First-principles data

formula  symmetry  method  remark  net spin moment [Bohr magnetons per atom]
CuZrSb2  Pmmn, No. 59  DFT (r2SCAN)  -  0.00
BiY4S2  Cmcm, No. 63  r²SCAN+rVV10  -  0.00
Y13BaRb12SbS25  R3, No. 146  DFT (r2SCAN)  -  0.00
Ir4TiHfSc2  Immm, No. 71  DFT (r2SCAN)  -  0.00
Ni2Zn3Ge  Fd-3m  r²SCAN+rVV10  -  0.00
La4C9  R3c  DFT (r2SCAN)  -  0.00
ScHo3Li4Te8  P-3m1, No. 164  r²SCAN+rVV10  4f moments left out  0.00
V2Ta2La3SrO12  P1, No. 1  DFT (r2SCAN)  -  0.00
GdPb15GeS15  I4mm, No. 107  DFT (r2SCAN)  the magnetic order is undecided  0.24
Ru4Ta5Ba  P4/nmm, No. 129  DFT (r2SCAN)  the magnetic order is undecided  0.00
NdCo2Al  R-3m  DFT (r2SCAN)  4f moments left out  0.00
GaInZnO4  P2/m, No. 10  DFT (r2SCAN)  -  0.00
SnGeSi2As4  C2/m  r²SCAN+rVV10  -  0.00
Zn6RhRu  Fm-3m, No. 225  DFT (r2SCAN)  -  0.00
Al15Hg2Ag15O32  R-3m, No. 166  DFT (r2SCAN)  -  0.00
Ta2Ti5Si2N10  R-3m, No. 166  DFT (r2SCAN)  the magnetic order is undecided  0.02
Th7Ni2O12  I4/mmm, No. 139  DFT (r2SCAN)  -  0.00
SnPd6Y  Fm-3m, No. 225  DFT (r2SCAN)  -  0.00
AgAc5S4  P4/mmm, No. 123  r²SCAN+rVV10  -  0.00
Na3As  P6/mmm, No. 191  r²SCAN+rVV10  -  0.00
HgPd9Ca2  P4/mmm, No. 123  DFT (r2SCAN)  -  0.00
PdTa4S8  P63/mmc  DFT (r2SCAN)  -  0.09
KTeOF3  Pm, No. 6  HSEsol  -  0.00
Ba2H2Te  I4/mmm  r²SCAN+rVV10  -  0.00